First-principles data

amorphous phase of In-Ga-Zn-O with 1:2:1 cation stoichiometry, In atom (neighbours O at 2.05, 2.15, 2.16, 2.17, 2.31 and 2.42 Å; nearest metal Zn at 3.13 Å; 4.06 Å from the defect) at an O vacancy (charge +1; the missing O was bonded to 3 Ga; nearest metals Ga at 1.8 Å, Ga at 1.8 Å, Ga at 2.4 Å, Ga at 3.3 Å and Zn at 3.4 Å) | r²SCAN (remark: a learned potential made the glass; this form is never the stable one in HSE06) | net s spin on the atom (in its PAW sphere): 0.001 electrons | net p spin on the atom (in its PAW sphere): 0.000 electrons | net d spin on the atom (in its PAW sphere): 0.001 electrons
amorphous oxide of Ga and Zn in the atomic ratio 2:1, Ga atom (neighbours O at 1.82, 1.84, 1.84 and 1.86 Å; nearest metal Zn at 3.19 Å; 4.67 Å from the defect) at an O vacancy (charge +1; the missing O was bonded to 2 Ga and 1 Zn; nearest metals Ga at 1.9 Å, Zn at 2.0 Å, Ga at 2.2 Å, Ga at 3.2 Å and Ga at 3.5 Å) | HSE06 on r2SCAN geometries (remark: a learned potential made the glass; this form is never the stable one in HSE06) | net s spin on the atom (in its PAW sphere): 0.002 electrons | net p spin on the atom (in its PAW sphere): 0.002 electrons | net d spin on the atom (in its PAW sphere): 0.001 electrons
amorphous In-Ga oxide (In:Ga = 1:1), O atom (neighbours Ga at 1.84 Å (which has 4 O), In at 2.05 Å (3 O), In at 2.19 Å (5 O); 1.9 Å from the defect) at an O vacancy holding one H (charge 0; as H on metal; the missing O was bonded to 3 In and 1 Ga; nearest metals In at 1.6 Å, Ga at 2.2 Å, In at 2.3 Å, In at 3.3 Å and Ga at 3.6 Å) | r²SCAN (remark: a learned potential made the glass; this form is never the stable one in HSE06) | net s spin on the atom (in its PAW sphere): 0.004 electrons | net p spin on the atom (in its PAW sphere): 0.073 electrons
amorphous phase of In-Ga-Zn-O with 1:3:2 cation stoichiometry, H atom (neighbours Zn at 1.60 Å (which has 3 O), Ga at 1.95 Å (4 O); nearest O at 2.46 and 2.52 Å) at an O vacancy holding one H (charge 0; as H on metal; the missing O was bonded to 2 Ga and 1 Zn; nearest metals Ga at 1.9 Å, Zn at 1.9 Å, Ga at 2.5 Å, Ga at 3.2 Å and In at 3.4 Å) | HSE06 on r2SCAN geometries (remark: a learned potential made the glass; this form is never the stable one in HSE06) | net s spin on the atom (in its PAW sphere): 0.002 electrons
a-InGaZnO$_4$ (low density, 5.24 g/cc), O atom (neighbours Zn at 1.92 Å (which has 4 O), Zn at 1.99 Å (4 O), In at 2.03 Å (4 O), Zn at 2.32 Å (4 O); 3.57 Å from the defect) at an O vacancy holding one H (charge 0; as H on metal; the missing O was bonded to 2 In and 2 Zn; nearest metals In at 1.8 Å, In at 2.2 Å, Zn at 2.3 Å, Zn at 2.5 Å and Ga at 4.0 Å) | LAK on r2SCAN geometries (remark: a learned potential made the glass; this form is never the stable one in HSE06) | net s spin on the atom (in its PAW sphere): 0.005 electrons | net p spin on the atom (in its PAW sphere): 0.055 electrons
amorphous In-Ga-Zn oxide (In:Ga:Zn = 1:3:6), Zn atom (neighbours O at 1.89, 1.91, 2.12 and 2.15 Å; H at 1.71 Å; nearest metal Ga at 2.85 Å; 1.71 Å from the defect) at interstitial H (charge 0; as H on metal; nearest metals Zn at 1.7 Å, Zn at 1.7 Å, Ga at 2.5 Å, Zn at 2.9 Å and In at 3.4 Å) | HSE06 on r2SCAN geometries (remark: a learned potential made the glass; the structure isn't a minimum in HSE06; this form is never the stable one in HSE06) | net s spin on the atom (in its PAW sphere): -0.013 electrons | net p spin on the atom (in its PAW sphere): 0.007 electrons | net d spin on the atom (in its PAW sphere): 0.074 electrons
amorphous oxide of Ga and Zn in the atomic ratio 5:1, O atom (neighbours Ga at 1.81 Å (which has 3 O), Ga at 1.86 Å (4 O), Zn at 2.03 Å (3 O); 2.88 Å from the defect) at an O vacancy (charge +1; the missing O was bonded to 3 Ga; nearest metals Ga at 1.6 Å, Ga at 1.7 Å, Ga at 2.6 Å, Ga at 3.3 Å and Ga at 3.4 Å) | HSE06 on r2SCAN geometries (remark: a learned potential made the glass; the structure isn't a minimum in HSE06; this form is never the stable one in HSE06) | net s spin on the atom (in its PAW sphere): 0.005 electrons | net p spin on the atom (in its PAW sphere): 0.103 electrons
amorphous phase of In-Ga-Zn-O with 2:1:1 cation stoichiometry, In atom (neighbours O at 2.09, 2.16, 2.17, 2.17, 2.19 and 2.59 Å; nearest metal Ga at 3.00 Å; 4.67 Å from the defect) at an O vacancy (charge +1; the missing O was bonded to 1 In, 1 Ga and 1 Zn; nearest metals Ga at 1.8 Å, In at 2.3 Å, Zn at 2.6 Å, Ga at 3.4 Å and Zn at 3.5 Å) | LAK on r2SCAN geometries (remark: a learned potential made the glass; it may ionize in a larger cell; this form is never the stable one in HSE06) | net s spin on the atom (in its PAW sphere): 0.002 electrons | net p spin on the atom (in its PAW sphere): 0.000 electrons | net d spin on the atom (in its PAW sphere): 0.000 electrons
amorphous phase of In-Ga-Zn-O with 4:1:1 cation stoichiometry, In atom (neighbours O at 2.07, 2.11, 2.12 and 2.29 Å; H at 2.40 Å; nearest metal Zn at 2.90 Å; 1.94 Å from the defect) at an O vacancy holding one H (charge 0; as H on metal; the missing O was bonded to 2 In, 1 Ga and 1 Zn; nearest metals Zn at 1.9 Å, In at 1.9 Å, Zn at 2.7 Å, In at 2.7 Å and In at 3.5 Å) | r²SCAN (remark: a learned potential made the glass; it may ionize in a larger cell; this form is never the stable one in HSE06) | net s spin on the atom (in its PAW sphere): 0.049 electrons | net p spin on the atom (in its PAW sphere): 0.041 electrons | net d spin on the atom (in its PAW sphere): 0.011 electrons
amorphous phase of In-Ga-Zn-O with 5:1:3 cation stoichiometry, In atom (neighbours O at 2.01, 2.06, 2.23 and 2.25 Å; nearest metal Zn at 3.15 Å; 2.1 Å from the defect) at an O vacancy (charge +1; the missing O was bonded to 3 In and 1 Zn; nearest metals In at 1.9 Å, In at 2.1 Å, In at 2.7 Å, Zn at 2.7 Å and In at 3.6 Å) | HSE06 on r2SCAN geometries (remark: a learned potential made the glass; it may ionize in a larger cell; this form is never the stable one in HSE06) | net s spin on the atom (in its PAW sphere): 0.019 electrons | net p spin on the atom (in its PAW sphere): 0.026 electrons | net d spin on the atom (in its PAW sphere): 0.012 electrons
amorphous In-Ga oxide (In:Ga = 1:5), Ga atom (neighbours O at 1.88, 1.90, 1.97, 1.98 and 2.04 Å; nearest metal Ga at 2.89 Å; 2.86 Å from the defect) at interstitial H (charge 0; as H on metal; nearest metals Ga at 2.2 Å, Ga at 2.9 Å, In at 3.1 Å, Ga at 3.3 Å and Ga at 3.3 Å) | HSE06 on r2SCAN geometries (remark: a learned potential made the glass; the structure isn't a minimum in HSE06; this form is never the stable one in HSE06) | net s spin on the atom (in its PAW sphere): -0.001 electrons | net p spin on the atom (in its PAW sphere): -0.001 electrons | net d spin on the atom (in its PAW sphere): 0.000 electrons
amorphous In-Zn oxide (In:Zn = 2:1), In atom (neighbours O at 2.12, 2.15, 2.16, 2.18 and 2.25 Å; H at 2.12 Å; nearest metal In at 3.19 Å; 2.12 Å from the defect) at interstitial H (charge 0; as H on metal; nearest metals Zn at 1.7 Å, In at 2.1 Å, Zn at 3.0 Å, Zn at 3.3 Å and In at 3.4 Å) | r²SCAN (remark: a learned potential made the glass; the structure isn't a minimum in HSE06; this form is never the stable one in HSE06) | net s spin on the atom (in its PAW sphere): -0.008 electrons | net p spin on the atom (in its PAW sphere): 0.003 electrons | net d spin on the atom (in its PAW sphere): 0.015 electrons
amorphous Ga-Zn oxide (Ga:Zn = 1:5), Zn atom (neighbours O at 1.98, 2.02, 2.07 and 2.11 Å; H at 1.78 Å; nearest metal Zn at 2.94 Å; 1.78 Å from the defect) at interstitial H (charge 0; as H on metal; nearest metals Zn at 1.7 Å, Zn at 1.8 Å, Zn at 3.1 Å, Zn at 3.3 Å and Ga at 3.3 Å) | r²SCAN (remark: a learned potential made the glass; the structure isn't a minimum in HSE06; this form is never the stable one in HSE06) | net s spin on the atom (in its PAW sphere): -0.009 electrons | net p spin on the atom (in its PAW sphere): -0.006 electrons | net d spin on the atom (in its PAW sphere): 0.060 electrons
amorphous In-Ga-Zn oxide (In:Ga:Zn = 1:1:2), In atom (neighbours O at 2.06, 2.08, 2.19 and 2.43 Å; nearest metal Zn at 3.11 Å; 2.04 Å from the defect) with the most spin in its sphere at an O vacancy (charge +1; the missing O was bonded to 1 In and 2 Zn; nearest metals Zn at 1.9 Å, In at 2.0 Å, Zn at 2.4 Å, Zn at 2.8 Å and In at 3.4 Å) | HSE06 on r2SCAN geometries (remark: a learned potential made the glass; this form is never the stable one in HSE06) | net s spin on the atom (in its PAW sphere): 0.103 electrons | net p spin on the atom (in its PAW sphere): 0.068 electrons | net d spin on the atom (in its PAW sphere): 0.007 electrons
amorphous phase of In-Ga-Zn-O with 2:1:2 cation stoichiometry, In atom (neighbours O at 2.05, 2.13, 2.20 and 2.23 Å; nearest metal Zn at 2.82 Å; 2.13 Å from the defect) with the most spin in its sphere at an O vacancy holding one H (charge 0; as H on metal; the missing O was bonded to 2 In and 1 Zn; nearest metals Zn at 1.8 Å, In at 2.1 Å, In at 2.4 Å, Zn at 2.9 Å and Ga at 3.6 Å) | LAK on r2SCAN geometries (remark: a learned potential made the glass; this form is never the stable one in HSE06) | net s spin on the atom (in its PAW sphere): 0.104 electrons | net p spin on the atom (in its PAW sphere): 0.094 electrons | net d spin on the atom (in its PAW sphere): 0.006 electrons
amorphous phase of In-Ga-Zn-O with 1:4:1 cation stoichiometry, O atom (neighbours Zn at 1.98 Å (which has 4 O), Zn at 1.98 Å (5 O), Ga at 2.13 Å (5 O), In at 2.24 Å (5 O); 3.35 Å from the defect) at an O vacancy (charge +1; the missing O was bonded to 1 In, 1 Ga and 1 Zn; nearest metals Ga at 1.7 Å, In at 2.0 Å, Zn at 2.5 Å, Ga at 3.2 Å and Ga at 3.5 Å) | r²SCAN (remark: a learned potential made the glass; this form is never the stable one in HSE06) | net s spin on the atom (in its PAW sphere): 0.005 electrons | net p spin on the atom (in its PAW sphere): 0.065 electrons
amorphous oxide of Ga and Zn in the atomic ratio 1:1, O atom (neighbours Ga at 1.84 Å (which has 4 O), Ga at 1.87 Å (3 O), Zn at 2.03 Å (4 O); 3.14 Å from the defect) at an O vacancy holding one H (charge 0; as H on metal; the missing O was bonded to 2 Ga and 1 Zn; nearest metals Ga at 1.9 Å, Ga at 1.9 Å, Zn at 2.0 Å, Ga at 3.6 Å and Ga at 3.6 Å) | HSE06 on r2SCAN geometries (remark: a learned potential made the glass; it may ionize in a larger cell; this form is never the stable one in HSE06) | net s spin on the atom (in its PAW sphere): 0.012 electrons | net p spin on the atom (in its PAW sphere): 0.061 electrons
amorphous oxide of In and Zn in the atomic ratio 1:3, H atom (neighbours Zn at 1.68 Å (which has 3 O), Zn at 1.78 Å (3 O); nearest O at 2.66 and 2.71 Å; H at 1.98 Å) with the most spin in its sphere at an O vacancy holding two H (charge +1; as two H on metals; the missing O was bonded to 1 In and 3 Zn; nearest metals Zn at 1.9 Å, Zn at 2.1 Å, Zn at 2.2 Å, In at 2.4 Å and Zn at 3.0 Å) | HSE06 on r2SCAN geometries (remark: a learned potential made the glass; the structure isn't a minimum in HSE06; this form is never the stable one in HSE06) | net s spin on the atom (in its PAW sphere): 0.166 electrons
amorphous oxide of In and Zn in the atomic ratio 1:1, In atom (neighbours O at 2.03, 2.09, 2.12, 2.18 and 2.32 Å; nearest metal Zn at 3.11 Å; 3.28 Å from the defect) at interstitial H (charge 0; as H on metal; nearest metals Zn at 1.7 Å, Zn at 1.8 Å, In at 2.4 Å, Zn at 3.2 Å and In at 3.3 Å) | HSE06 on r2SCAN geometries (remark: a learned potential made the glass; the structure isn't a minimum in HSE06; this form is never the stable one in HSE06) | net s spin on the atom (in its PAW sphere): -0.002 electrons | net p spin on the atom (in its PAW sphere): -0.001 electrons | net d spin on the atom (in its PAW sphere): 0.000 electrons
amorphous In-Ga-Zn oxide (In:Ga:Zn = 2:1:3), Zn atom (neighbours O at 1.89, 1.92, 2.02 and 2.16 Å; nearest metal Zn at 2.66 Å; 2.46 Å from the defect) at an O vacancy (charge +1; the missing O was bonded to 1 In and 2 Zn; nearest metals In at 1.4 Å, Zn at 2.5 Å, Zn at 2.8 Å, In at 3.0 Å and Zn at 3.2 Å) | LAK on r2SCAN geometries (remark: a learned potential made the glass; this form is never the stable one in HSE06) | net s spin on the atom (in its PAW sphere): -0.002 electrons | net p spin on the atom (in its PAW sphere): -0.001 electrons | net d spin on the atom (in its PAW sphere): 0.007 electrons
amorphous oxide of In and Ga in the atomic ratio 1:2, In atom (neighbours O at 2.10, 2.13, 2.15, 2.15 and 2.23 Å; nearest metal Ga at 3.18 Å; 3.82 Å from the defect) at an O vacancy holding one H (charge 0; as H on metal; the missing O was bonded to 3 In and 1 Ga; nearest metals Ga at 1.8 Å, In at 2.2 Å, In at 2.4 Å, In at 2.8 Å and Ga at 3.0 Å) | r²SCAN (remark: a learned potential made the glass; this form is never the stable one in HSE06) | net s spin on the atom (in its PAW sphere): 0.003 electrons | net p spin on the atom (in its PAW sphere): 0.002 electrons | net d spin on the atom (in its PAW sphere): 0.001 electrons
amorphous oxide of Ga and Zn in the atomic ratio 1:2, Zn atom (neighbours O at 1.91, 1.97, 2.06, 2.10 and 2.47 Å; nearest metal Zn at 2.91 Å; 3.53 Å from the defect) at interstitial H (charge 0; as H on metal; nearest metals Zn at 1.9 Å, Zn at 1.9 Å, Zn at 2.8 Å, Ga at 2.9 Å and Ga at 3.4 Å) | LAK on r2SCAN geometries (remark: a learned potential made the glass; the structure isn't a minimum in HSE06; this form is never the stable one in HSE06) | net s spin on the atom (in its PAW sphere): -0.001 electrons | net p spin on the atom (in its PAW sphere): 0.000 electrons | net d spin on the atom (in its PAW sphere): 0.004 electrons
amorphous phase of In-Ga-Zn-O with 5:1:6 cation stoichiometry, Zn atom (neighbours O at 1.95, 1.98 and 2.08 Å; nearest metal Zn at 2.77 Å; 1.77 Å from the defect) with the most spin in its sphere at an O vacancy (charge +1; the missing O was bonded to 1 In, 1 Ga and 2 Zn; nearest metals Zn at 1.8 Å, Zn at 1.8 Å, In at 2.6 Å, Ga at 2.9 Å and Zn at 3.5 Å) | HSE06 on r2SCAN geometries (remark: a learned potential made the glass; it may ionize in a larger cell; this form is never the stable one in HSE06) | net s spin on the atom (in its PAW sphere): 0.061 electrons | net p spin on the atom (in its PAW sphere): 0.050 electrons | net d spin on the atom (in its PAW sphere): 0.005 electrons
amorphous In-Ga oxide (In:Ga = 2:1), In atom (neighbours O at 2.06, 2.08, 2.11, 2.15 and 2.44 Å; nearest metal In at 3.26 Å; 5.48 Å from the defect) at an O vacancy holding one H (charge 0; as H on metal; the missing O was bonded to 2 In and 1 Ga; nearest metals Ga at 1.9 Å, In at 2.2 Å, In at 2.3 Å, In at 3.4 Å and In at 3.5 Å) | HSE06 on r2SCAN geometries (remark: a learned potential made the glass; this form is never the stable one in HSE06) | net s spin on the atom (in its PAW sphere): 0.002 electrons | net p spin on the atom (in its PAW sphere): 0.000 electrons | net d spin on the atom (in its PAW sphere): 0.000 electrons